Calculations on the reaction Si-H* + HfCl4 → Si-Cl* + HfHCl3 on (0001) face of 4H-SiC with a single hydrogen atom on every outermost silicon (0.98 nm² supercell) with r²SCAN+rVV10 (remark: not checked against measurements; on the hexagonally stacked one of this polytype's two terraces; other bonds change too) yield a reaction energy to the adsorbed products, relative to the separated reactants of 0.82 eV, an overall energy change of reaction from isolated reactants to isolated products of 1.05 eV and a by-product desorption energy of 0.23 eV.
Calculations on an In atom (neighbours O at 2.08, 2.09, 2.16 and 2.16 Å; H at 1.87 Å; nearest metal Ga at 3.17 Å; 1.87 Å from the defect) at an O vacancy holding one H (charge +1; as H on metal; the missing O was bonded to 2 In and 1 Ga; nearest metals In at 2.0 Å, Ga at 2.0 Å, In at 2.1 Å, Ga at 3.0 Å and In at 3.5 Å) in amorphous InGaZnO4 of low density (5.24 g/cm³) with LAK ΔSCF on r²SCAN geometries (remark: not checked against measurements; a learned potential made the glass; without the cell's charged background, about 0.2 eV higher per unit of positive charge) yield an In 3d BE shift vs. mean In BE of the defect-free film of 0.10 eV.